monoclinic HfNb5 in No. 12 by r2SCAN (remark: without LO-TO splitting) → highest optical phonon frequency at Γ 185 cm^-1